DFT results

r2SCAN gives K₂Nb₆P₃S₆ (space group P6̄2m) an elastic shear modulus of 43 GPa and a tensile modulus of 108 GPa.
r2SCAN+rVV10 gives Ba3SiO (space group Pnma) an elastic shear modulus of 23 GPa and a tensile modulus of 59 GPa.
PBEsol predicts that Hf4Ti2C2N3 (space group C2/m) has an elastic shear modulus of 151 GPa and a tensile modulus of 371 GPa.
r2SCAN gives Ca₅La₂O₈ (space group Immm) an elastic shear modulus of 57 GPa and a tensile modulus of 144 GPa.
r2SCAN predicts that CdPtO2(OH)2 (space group C2/m) has an elastic shear modulus of 31 GPa and a tensile modulus of 86 GPa.
r2SCAN gives RbLuO₂ (space group R3̄m) an elastic shear modulus of 58 GPa and a tensile modulus of 144 GPa.
r2SCAN+rVV10 predicts that Sr2Eu2Te3 (space group R-3m) has an elastic shear modulus of 18 GPa and a tensile modulus of 45 GPa.
r2SCAN+rVV10 predicts that BaGeN₂ (space group Cmce) has an elastic shear modulus of 31 GPa and a tensile modulus of 85 GPa.
r2SCAN+rVV10 predicts that LuSb₃Se₆ (space group P2₁/c) has an elastic shear modulus of 12 GPa and a tensile modulus of 32 GPa.
Experiment gives Sn (I41/amd) a shear modulus of 18.4 GPa (cast) and a Young's modulus of 44.3 GPa (298 K). r2SCAN+rVV10 predicts that BC8 Sn has an elastic shear modulus of 21 GPa and a tensile modulus of 55 GPa.
r2SCAN gives Nb₁₂BeAl₄SiC₆ (space group P6̄) an elastic shear modulus of 119 GPa and a tensile modulus of 294 GPa.
PBEsol gives ScTi₃Pt₃AuGe₄ (space group Pmm2) an elastic shear modulus of 58 GPa and a tensile modulus of 154 GPa.